DFT results

rev-vdW-DF2 gives the MoSi2(110) surface step HCHO(a) → CH2(a) + O(a) (tetragonal phase, Mo/Si-terminated) (remark: not checked against measurements) a ΔEr (each adsorbed species calculated separately) of -0.84 eV.

optB88-vdW//rev-vdW-DF2 predicts that AlF* → Al* + F* on Mo(321) (remark: this method puts whole depositions too far uphill) has a ΔEr (each adsorbed species calculated separately) of -0.18 eV.

r2SCAN+rVV10 predicts that the reaction tBuCOOH → O2CtBu* + H* (by O-H scission; tBuCOOH = pivalic acid) on bare Ru(0001) (1.01 nm² cell) (remark: not checked against measurements) has a ΔE, separated reactants → adsorbed products, annealed surface of -2.40 eV.

HSE06-D3(BJ)//r2SCAN+rVV10 gives the reaction O-H* + Ru(dmbd)(CO)3 → O-Ru(CO)3(dmbd·H)* (Ru(dmbd)(CO)3 = tricarbonyl(2,3-dimethylbutadiene)ruthenium) on OH-covered wurtzite CoO(0001) (5.7 bridging OH/nm²) as a model for the native oxide on Co (surface cell area 1.40 nm²) (remark: not checked against measurements) a ΔE, separated reactants → adsorbed products, annealed surface of -0.58 eV.

optB88-vdW//r2SCAN+rVV10 predicts that the reaction [C4H10O3P]H* + Hf(NMe2)4 → [C4H10O3P]Hf(NMe2)3* + HNMe2 (Hf(NMe2)4 = tetrakis(dimethylamido)hafnium) at a full inhibitor layer of butylphosphonic acid (bound by BuPO3H2 → PC4H10O3* + ½ H2; 5.4 per nm²), less one molecule per cell, on W(110) (clean surface) (surface cell area 1.48 nm²) (remark: not checked against measurements; a chelated product may be lower; a product has no bond to the surface, and might desorb; other bonds change too; the reference layer relaxed to a lower form) has a ΔE_rxn (separated reactants → separated products) of -1.62 eV.

RPBE//r2SCAN+rVV10 gives the reaction C2H4(g) → C2H4* (addition to dangling bonds; one C atom bonds to the bare site) at a bare Si atom on otherwise H-passivated 4H-SiC(11-20) (H on an adjacent C, 1.07 nm² surface cell) (remark: not checked against measurements) an energy of reaction, from isolated reactants to product of -0.25 eV.

RPBE//rev-vdW-DF2 gives the reaction Ir(hfac)(CO)2* + O* → Ir(hfac)(CO)* + CO2* on Ir(111) (hfac: hexafluoroacetylacetonate) (remark: this method puts whole depositions too far uphill) a ΔEr (each adsorbed species calculated separately) of -0.03 eV.

r2SCAN+rVV10 gives the reaction MoOF4 → MoOF3* + F* at a full inhibitor layer of butanethiol (bound by BuSH → C4H9S* + ½ H2; 5.6 per nm²), less one molecule per cell, on bare TiN(100) surface (surface cell area 1.78 nm²) (remark: not checked against measurements; the inhibitors move aside, over an unknown barrier; the reference layer relaxed to a lower form) a reaction energy before product desorption, relative to the separated reactants of -2.35 eV.

ωB97M-V//r2SCAN+rVV10 predicts that the reaction O-H* + SnCl4 → O-SnCl3* + HCl on amorphous SiO2 with 4.1 OH/nm² (surface cell area 1.45 nm²) (remark: not checked against measurements; one patch of a glass that a learned potential made; the slab has a lower form) has a reaction energy before product desorption, relative to the separated reactants of -0.03 eV, a ΔE_rxn (separated reactants → separated products) of 0.25 eV and an energy cost of desorbing the volatile by-product of 0.28 eV.

optB88-vdW//rev-vdW-DF2 predicts that the dissociation of adsorbed Al(CH3)3I into adsorbed Al(CH3)2I and CH3 on the Al-terminated Al3Ta(110) surface (remark: this method puts whole depositions too far uphill) has a ΔEr (each adsorbed species calculated separately) of -0.47 eV.

optB88-vdW//r2SCAN+rVV10 predicts that the reaction N-H* + Hf(NMe2)4 → N-Hf(NMe2)3* + HNMe2 (Hf(NMe2)4 = tetrakis(dimethylamido)hafnium) at a full inhibitor layer of butyltrihydroxysilane (bound by Si(nBu)(OH)3 + NH2* → SiC4H11O3* + NH3; 3.4 per nm²), less one molecule per cell, on amorphous Si3N4 with surface densities of 4.3 NH2 and 4.3 NH per nm² (surface cell area 1.16 nm²) (remark: not checked against measurements; its edge-sharing tetrahedra may be unusually reactive; one patch of a glass that a learned potential made; the reference layer relaxed to a lower form; the slab has a lower form) has a reaction energy before product desorption, relative to the separated reactants of -0.25 eV.